rock salt zirconium carbide (Fm-3m) by phonons alone in r2SCAN, at 300 K => electron MFP at 300 K from r²SCAN 21.1 nm
HfLaN2 (R-3m) by phonons alone in r2SCAN, at 300 K => electron MFP at 300 K from r²SCAN 6.7 nm